DFT results

When Mn2FeCo in P4/mmm (+2% uniaxial strain along [001], other dimensions held) is calculated with DFT (PBEsol), the mean magnitude of the group velocity on the Fermi surface is 2.470 10⁵ m/s, the spin polarization near the Fermi level is 78.39 %, the largest atomic spin magnetic moment is 2.365 μ_B, the E(ε) − E(0) is 3.993 meV per atom and the tension-positive uniaxial stress is 5.860 GPa.